Computed values

## TiW2Pt (Ama2)
DFT (LDA) results
DOS within ~0.2 eV of E_F: 0.946 states/eV per atom

## ordered MgSe0.5S0.5 (P4/nmm), 4:4 superlattice
MS-PBEl results
cell volume per atom: 19 Å3/atom